First-principles data

According to DFT (LDA), Be-doped monoclinic ZrO2 (P21/c) with Be on 3.12% of cation sites and charge-compensating vacancies on 1.56% of O sites (in-plane cell vectors of the polar phase's (001) plane scaled by 0% biaxial strain, own orientation of lowest energy, one special quasi-random Zr31BeO63 cell) (remark: not checked against measurements) has a shortest edge of the pseudocubic cell of 5.034 Å, a middle edge of the pseudocubic cell of 5.208 Å and a longest edge of the pseudocubic cell of 5.236 Å. According to LAK on r2SCAN geometries, amorphous In-Ga-Zn oxide (In:Ga:Zn = 1:2:1) (defect-free) (remark: such values missed their lab check; a learned potential made the glass) has a mean size of the quadrupole coupling C_Q of ¹⁷O (mean over 4 quenched samples) of 3.88 MHz, a mean size of the quadrupole coupling C_Q of ¹⁷O (lowest of 4 quenched samples) of 3.74 MHz, a mean size of the quadrupole coupling C_Q of ¹⁷O (highest of 4 quenched samples) of 4.07 MHz, a scatter (1σ) of the mean size of the quadrupole coupling C_Q of ¹⁷O (over 4 quenched samples) of 0.15 MHz, a mean size of the quadrupole coupling C_Q of ⁶⁷Zn (mean over 4 quenched samples) of 23.7 MHz and a mean size of the quadrupole coupling C_Q of ⁶⁷Zn (lowest of 4 quenched samples) of 22.0 MHz. At the B2GP-PLYP-D3(BJ)//ωB97X-D3(BJ) level, the gas-phase dissociation ZnMe(NHMe) → Zn(NHMe) + CH3 (remark: not checked against measurements) shows a bond dissociation energy at 0 K of 3.17 eV. According to DFT-HSE06, the complex formed by a gallium vacancy and hydrogen at an interstitial site in wurtzite GaN in P63mc, no. 186 (total magnetic moment 2 μB for q = 0 and 1 μB for q = -1) (remark: the spin is unsure) has a transition level above valence band (0/-1) of 1.30 eV and a transition level below conduction band (0/-1) of 1.91 eV. According to transition-state theory on r2SCAN+rVV10, the reaction Ru(chd)(CO)3 → C9H7O3Ru* + H* (by C-H scission; Ru(chd)(CO)3 = tricarbonyl(1,3-cyclohexadiene)ruthenium) at a full inhibitor layer of pyridine (bound by pyridine → pyridine*; 2.5 per nm²) on bare Ru(0001) surface (1.57 nm² periodic slab, gas held at 10 Pa) (remark: not checked against measurements; no path to this product was searched; the inhibitors move aside, over an unknown barrier; with estimated vibrations) has a log10 of the net rate per site in s⁻¹, ignoring competing reactions (150 °C) of -14.6, a log10 of the net rate per site in s⁻¹, ignoring competing reactions (250 °C) of -12.6 and a log10 of the net rate per site in s⁻¹, ignoring competing reactions (350 °C) of -11.2. According to CCSD(T)//ωB97X-D3(BJ), the loss of F⁻ from GeF3I on gas-phase electron attachment to leave neutral GeF2I (remark: not checked against measurements) has a thermochemical threshold energy at 0 K of 1.88 eV. At the r2SCAN ΔSCF on r2SCAN+rVV10 geometries level, a Si atom (in C5H13O2Si; bonded to 2 O and C, and to 2 O of the surface) of the adsorbed product of the step O-H* + Si(nPr)(OMe)3 → O-Si(nPr)(OMe)2* + MeOH on hydroxylated monoclinic HfO2(-111), with 2.3 terminal OH and 2.3 bridging OH per nm² (coverage 0.76 per nm²) (remark: its lab check passed, but had no case like this; the product may have lower forms) shows a core-level Si 2p3/2 binding energy (from the vacuum level of the adsorbate-free surface, calibrated to one measured line) of 106.78 eV. At the RPBE + dilute-defect thermodynamics level, a native silicon interstitial in cubic Co1 Si1 in P213, no. 198 (most favourable hollow-site position identified, excluding dumbbell configurations) (remark: not checked against measurements) shows an effective (Arrhenius) formation energy at 300 °C (stoichiometric crystal) of 6.34 eV, an effective (Arrhenius) formation energy at 300 °C (0.2 at.% excess Co) of 6.91 eV and an effective (Arrhenius) formation energy at 300 °C (0.2 at.% excess Si) of 5.20 eV.